crystal & symmetry & method & remark & mean atomic volume [Å³/atom] \\
\hline
VCo2Ni3 & Cm & r2SCAN & doubtful & 11 \\
TeOS & P2_1/m & rev-vdW-DF2 & doubtful: it relaxed to a cell whose proportions differ from the given one's by over 8% & 18 \\
PtAgCu2 & P4/mmm & EAM (force field) & doubtful: it relaxed to a cell whose proportions differ from the given one's by over 8% & 14 \\
BaLuAuTe3 & Cmcm & PBEsol & - & 30 \\